- amorphous InZnO_x (In/Zn = 1/3), O atom (bonded to 1 In and 3 Zn; 3.16 Å from the defect) at interstitial H (charge -1; as H on metal; nearest metals Zn at 1.5 Å, Zn at 1.8 Å, Zn at 2.1 Å, Zn at 2.7 Å and Zn at 3.1 Å): r2SCAN (remark: not checked against measurements; a learned potential made the glass; usually not the lowest form at this charge; without the cell's charged background, about 0.2 eV higher per unit of positive charge; with the core hole its sign may differ) initial-state O 1s core-level shift (CLS) from the mean O binding energy in the defect-free film 0.07 eV, defect-induced initial-state shift in the O 1s binding energy of the same atom -0.12 eV
- amorphous InGaO_x (In/Ga = 2/1), O atom (bonded to 3 In and 1 Ga; 3.85 Å from the defect) at an O vacancy holding two H (charge +2; as one H on metal and a hydroxyl; the missing O was bonded to 1 In and 2 Ga; nearest metals Ga at 1.8 Å, Ga at 2.0 Å, In at 2.6 Å, In at 3.3 Å and In at 3.3 Å): LAK on r²SCAN geometries (remark: such values missed their lab check; a learned potential made the glass; includes a lasting rearrangement of the glass; the sign means little, as η is near 1) ¹⁷O C_Q 2.50 MHz
- an antiparallel bilayer of GaSe-type AlSe on PtSe2 in AbC AccA stacking, sites lettered from the bottom, anions in capitals, strained to a common lattice: LDA (remark: not checked against measurements) vacuum-aligned VBM (upper-side vacuum) -5.326 eV, conduction-band minimum (CBM) measured from the upper-surface vacuum level -4.175 eV
- zinc-blende indium(III) phosphide in F-43m, O–O defect pair (O_{P}–O_{P}), charge +2, C2v symmetry, local vibrational mode: the 6th highest of 6, shared by the defect's O and O, in a phonon gap: r2SCAN (remark: its lab check passed, but had no case like this; the structure may be metastable in r2SCAN) Δω_harm (¹⁶O → ¹⁸O at both defect O atoms) -8.7 cm-1
- Mo_4 cluster on uncovered β-Si3N4(0001), most stable configuration found, no reaction with the surface: HSE06+D3(BJ)//r²SCAN+rVV10 (remark: the same calculation in r2SCAN+rVV10 missed its lab check; an atom lies within the surface; the intact adatom is only metastable; the surface is metastable, as it has a lower form) island binding energy per atom with respect to well-separated adatoms (> 0 if bound) -0.15 eV
- wurtzite AlN in P63mc, Hf on Al's site next to Y on Al's site, charge 0, spin 1/2, about C1 symmetry, nucleus: Al with 4 N at 1.88 to 1.89 Å, 5.31 Å from the atom with the most spin: HSE06 (remark: the isotropic part lacks core polarization) aluminum-27 A-tensor principal value closest to zero 20.6 MHz, ²⁷Al principal hyperfine constant Aii (middle in magnitude) 20.6 MHz, largest-magnitude principal value of the ²⁷Al hyperfine tensor 23.5 MHz
- N on O's site in amorphous In-Zn oxide (In:Zn = 1:2), mean over 3 sites with 2 In + 1 Zn around the defect's anion, Fermi level at the conduction band minimum, against ½N2 and ½O2: HSE06 (remark: a learned potential made the glass; not checked against measurements, and a related check on crystals missed; a single hole may be bound too weakly) ΔEf (charge 0) 4.70 eV
- ZB gallium(III) arsenide, Ga–S defect pair (Ga_{As}–S_{As}), charge +1, spin 1, about Cs symmetry, nucleus: Ga with 3 As at 2.44 to 2.47 Å and 1 Ga at 2.52 Å, 2.52 Å from the atom with the most spin: DD-PBE0 on HSE06 geometries (remark: the ground state is unsure; the isotropic part lacks core polarization) A_iso(⁶⁹Ga) 110 MHz, ⁶⁹Ga anisotropic hyperfine parameter b (A∥ = a + 2b) 21.4 MHz
- Dy2O3 in Ia-3, No. 206, Ni substitutional on Dy, site 8a, first coordination shell 6 × O, average site–O distance 2.28 Å: r2SCAN net atomic charge of Ni from Bader analysis, defect charge state +1 1.52 e, net atomic charge of Ni from Bader analysis, defect charge state 0 1.42 e, net atomic charge of Ni from Bader analysis, defect charge state -1 1.28 e, net atomic charge of Ni from Bader analysis, defect charge state -2 0.67 e, net atomic charge of Ni from Bader analysis, defect charge state -3 0.11 e
- gas-phase dissociative ionization e⁻ + PtCl2(cod) → PtCl(cod)⁺ + Cl + 2 e⁻, cod: 1,5-cyclooctadiene: r²SCAN-D4//ωB97X-D3(BJ) (remark: not checked against measurements) thermochemical threshold Eth(0 K) 10.37 eV
- Ta2C in P-3m1, N migration by the interstitial mechanism, at the highest saddle for diffusion within the (001) plane, N next to 3 Ta: r2SCAN vibrational quantum of N for the lower of two modes orthogonal to the reaction coordinate (rigid host) 98 meV, energy ħω of the higher of the two N modes transverse to the diffusion path (frozen lattice) 101 meV
- CoSi2 (cobalt disilicide) in Fm-3m, bound O–vacancy pair, with the vacancy on the Si site,, O with 1 Si and 2 Co neighbors, including Si vacancy formation, chemical potentials from gaseous O2 for O and the pure element for Si: r2SCAN (remark: not checked against measurements) E_sol (no ZPE) 0.88 eV, dissolution energy including zero-point vibrational energy 0.92 eV
- reaction Cu(hfac)(cod)* → Cu(cyclo[CCH2CH2CHCHCH2CH2CH])(hfac)* + H* on Al-terminated θ-CuAl2(001) precovered with 1.6 hfac per nm², 1.83 nm² cell, cod: 1,5-cyclooctadiene, hfac: hexafluoroacetylacetonate: rev-vdW-DF2 (remark: the barrier may be far too high, as the path may not begin at the reactant's lowest pose; the surface itself rearranges; the layer rearranges into a higher form than its reference, and a lower one may exist) transition-state C–H bond length for the bond being broken 1.60 Å, imaginary frequency of the transition state (magnitude, rigid slab) 1135 cm-1, transition-state net Bader charge of the adsorbate -3.35 e, ZPE correction to the forward barrier -0.19 eV
- alpha-quartz silicon dioxide, B–Li defect pair (B_{Si}–Li_{i}), charge +1, spin 1/2, about C1 symmetry, nucleus: O with 1 Si at 1.67 Å and 1 Li at 1.90 Å, with the most spin: HSE06 PAW-sphere p spin population of the atom 0.701 electrons
- monoclinic zirconium oxide in P21/c, Ti–vacancy defect pair (Ti_{Zr}–V_{O}), charge 0, spin 1, on the O site with 3 Zr at a mean 2.09 Å, about C1 symmetry, nucleus: O with 4 Zr at 2.10 to 2.28 Å, 4.92 Å from the atom with the most spin: HSE06 (remark: the sign means little, as η is near 1) electric quadrupole interaction constant eQV_zz/h of O-17 0.65 MHz, η 0.91
- S on the Si site at the (114)[1-10] symmetric tilt grain boundary in C11b MoSi2, substitutional at the most compressed Si site, one solute per 0.81 nm²: r2SCAN (remark: not checked against measurements) solute segregation energy, referenced to a substitutional site in bulk MoSi2 (negative values favour segregation) -0.14 eV
- elementary step Mo(C6H6)(CO)3* → Mo(C6H6)(CO)2* + CO* over Mo(110) in the presence of 1.7 preadsorbed C6H6 species per nm², surface cell area 1.75 nm²: RPBE//rev-vdW-DF2 (remark: the barrier may be too high, as the path starts above the reactants' lowest state; the clean surface's value is doubtful) TS energy shift, covered minus clean surface, gas-referenced 0.56 eV
- Al replacing Ga, plus added F, near the interface of an amorphous HfO2 layer on amorphous InGaZnO4, in the amorphous InGaZnO4, 6.4 Å away from interface 1: r2SCAN (remark: one site in one model; not checked against measurements) binding energy of F relative to interstitial F at 5.0 Å into the amorphous InGaZnO4, positive for bound, EF at the a-InGaZnO4 VBM 0.33 eV, F dissociation energy to interstitial F 5.0 Å into a-InGaZnO4, EF at mid-gap of a-InGaZnO4 0.33 eV, binding energy of F relative to interstitial F at 5.0 Å into the amorphous InGaZnO4, positive for bound, EF at the a-InGaZnO4 CBM 0.33 eV
- Mg/Ta(100) (single adatom): r²SCAN+rVV10 (remark: this method missed its lab check on metal adatoms) adsorption energy relative to the free atom (negative = bound) -1.886 eV
- K/Ta co-substituted Sr5Ti4O13 (Ruddlesden-Popper phase, 2 K replacing Sr and 2 Ta replacing Ti in 2 f.u.), lowest-energy ordering found, zero-stress cell, space group C2, in-plane axes of the ideal RP cell labeled a ≤ b, single domain at 0 K under fixed strain: r²SCAN+rVV10 with PBEsol's Born charges and ε∞ (remark: this method missed its lab check; functionals disagree over twofold along one direction; the cell is polar, so this may be a frozen ferroelectric's response) minimum principal static relative permittivity 24.7, intermediate principal value of the static permittivity tensor 199, largest principal static dielectric constant 205
- cubic yttrium(III) oxide in Ia-3, oxygen–yttrium divacancy (V_{O}–V_{Y}), charge -2, spin 1/2, on the Y site with 6 O at a mean 2.28 Å, about C1 symmetry, nucleus: Y with 5 O at 2.20 to 2.35 Å, with the most spin: PBEsol on HSE06 geometries (remark: hardly checked against measurements for such a metal; the orbital term is left out, and may be large; the isotropic part lacks core polarization) isotropic HFCC of ⁸⁹Y -102 MHz, ⁸⁹Y dipolar hyperfine coupling constant T (A∥ = A_iso + 2T) -4.90 MHz
- 4H-SiC in P63mc, Cd on Si's site, 4H polytype, charge 0, spin 1, on the hexagonal site of Si, about Cs symmetry, nucleus: Si with 4 C at 1.83 to 1.90 Å, 1.83 Å from the atom with the most spin, mean of 2 alike: HSE06 (remark: the isotropic part lacks core polarization) eigenvalue of A(²⁹Si) closest to zero 11.1 MHz, ²⁹Si principal hyperfine coupling constant (intermediate in magnitude) 11.1 MHz, largest-magnitude principal value of the ²⁹Si hyperfine tensor 11.5 MHz
- unbroken Si-O bond near the interface between amorphous SiO2 and β-Ga2O3(-201), 1.7 Å into the amorphous SiO2 from interface 1, total charge 0, reaction: Si-O + HF → Si-F + H-O: HSE06 (remark: one path at one site in one model; the bonds that change differ from those named; an end point may not be fully relaxed; the top is that of the reactants' approach, before the bond breaks; not checked against measurements) activation energy for the reverse reaction, Ea,r 1.90 eV
- Cu/Zn(0001) (single adatom): r²SCAN+rVV10 shortest distance to an Zn atom at the transition state of the lowest-barrier hop 2.35 Å, height above the topmost atom of the clean surface at the saddle point of the lowest-barrier hop 1.76 Å, Bader charge at the transition state of the lowest-barrier hop -0.14 e, magnitude of the Hirshfeld atomic spin population N↑ − N↓ of the adatom at the easiest hop's saddle point 0.00 μ_B
- Al-terminated θ-CuAl2(001)/N-terminated TaN(0001) (WC type) coincidence interface with Co on the Cu site, most stable site, solute coverage 1 atom per 1.08 nm², 3:15 coincidence cell, 15° rotation, TaN strained 0.1% and -3.7%: r2SCAN (remark: an idealized interface, with no sites tried inside the TaN) nearest Al neighbour distance from the Co solute 2.44 Å, nearest Cu neighbour distance from the Co solute 2.67 Å, QTAIM charge of the Co solute -3.05 e, Hirshfeld magnetic moment of the cobalt solute 0.00 μ_B, Voronoi polyhedral volume of the Co solute atom 12.4 Å^3
- aqueous-phase scission of the indium–nitrogen bond in In(OH)2(H2O)-NHIn(OH)2(H2O) (a molecular model for InN) by HF, plus 3 explicit H2O, etchant conc. 1 M, route beginning with attachment of the incoming group to the metal: ωB97M-V/C-PCM//B3LYP-D4 (remark: this method missed its lab check; the change with temperature is unreliable; the metal has fewer neighbors than in many solids, so may react far more easily than its film; the metal may hold too few waters; ωB97M-V's barriers on metals are below measured ones; forms with a further bridge, which can be much lower, were left out) log10 of the Eyring rate constant per bond (s⁻¹) at 80 °C and 1 M etchant 4.1
- zircon (ZrSiO4), oxygen divacancy (V_{O}–V_{O}), charge -3, spin 1/2, about C1 symmetry, nucleus: Zr with 6 O at 2.13 to 2.72 Å and 1 Zr at 3.09 Å, 3.09 Å from the atom with the most spin: HSE06 (remark: hardly checked against measurements for such a metal; much of the isotropic part may be the PAW potential's error; the isotropic part is numerically unsure by about 3 MHz; the orbital term is left out, and may be large; the isotropic part lacks core polarization) ⁹¹Zr isotropic hyperfine coupling constant -34.0 MHz
- Zr–O scission by 2 HF(aq) in the Zr(OH)3-OZr(OH)3 cluster representing ZrO2, etchant conc. 1 M, its parts pre-associated, 3 added explicit waters, alternate to the lowest path located, metal takes up the entering group first: ωB97M-V/SMD//B3LYP-D4 (remark: this method missed its lab check; the metal has fewer neighbors than in many solids, so may react far more easily than its film; the metal may hold too few waters; ωB97M-V's barriers on metals are below measured ones; forms with a further bridge, which can be much lower, were left out) Gibbs free energy barrier at 25 °C (largest rise from the reactants or any preceding minimum) 56.4 kJ mol⁻¹
- InGaZnO4 (amorphous, low density, 4.75 g/cm³), In atom (with a share of the trapped electrons; neighbours O at 2.11, 2.15, 2.15 and 2.17 Å; nearest metal Ga at 3.03 Å; 2.01 Å from the defect) at an O vacancy (charge 0; the missing O was bonded to 2 In and 1 Ga; nearest metals Ga at 1.4 Å, In at 2.0 Å, In at 2.0 Å, Ga at 3.1 Å and Zn at 3.1 Å): HSE06 ΔSCF on r²SCAN geometries (remark: not checked against measurements; a learned potential made the glass) In 3d XPS binding energy shift vs. the mean over In atoms in the defect-free film -0.70 eV
- interstitial H near the interfaces of the Si(110)/SiO2/HfO2 stack, 1.2 Å into the Si from interface 1, the upper (110) face of Si against SiO2, bonded to 1 O at charge +1, bonded to 1 Si at charge -1: HSE06 (remark: one site in one model; its depth differs with its charge; this method missed its lab check; includes rebonding) total mass-weighted displacement, +1/-1 7.3 amu^½ Å
- hexagonal lanthanum(III) oxide in P-3m1, Ni replacing La (Ni_{La}), charge -1, spin 1, about C3v symmetry, nucleus: O with 1 Ni at 2.00 Å and 3 La at 2.33 Å, 2.0 Å from the atom with the most spin: HSE06 PAW-sphere p spin population of the atom 0.054 electrons
- bond scission in adsorbed CH3CHCH yielding CH3CCH* + H* on the Ni/Si termination of NiSi(010) (Miller indices for b < a < c): RPBE//rev-vdW-DF2 barrier height from the adsorbed reactant to the transition state 0.72 eV